We ran HSE06 at r2SCAN's lattice on Ti on Hf's site next to interstitial O in monoclinic HfO2 [P21/c] (charge +2, C1 symmetry, local vibrational mode: the only one) (remark: its lab check passed, but had no case like this; may lie within the host's longitudinal optical band) and found that its mode frequency (harmonic) is 958 cm⁻¹.

When a gain peak (mostly the C-H stretch of CH bonded to C and Si) in the infrared difference spectrum (after less before, reacting groups only, field normal to the surface, 20 cm-1 line width) of the step C2H2(g) → C2H2* (at the two atoms of one dimer (bare Si and bare Si)) on Si(001)-2×1 with adsorbed H on all spectator sites (cell covering 2.4 square nanometres) is calculated with r2SCAN+rVV10 (remark: the product may have lower forms), the harmonic normal-mode frequency is 3110 cm⁻¹.